| formula | symmetry | theory | E$_{mix}$ (ref. CuGa$_{2}$Te$_{4}$ and CuIn$_{2}$Te$_{4}$, both P$\bar{4}$2m) [meV per atom] |
|---|---|---|---|
| CuGaInTe$_{4}$ | P222 | MACE-MPA-0 (machine-learned potential) | 3.094 |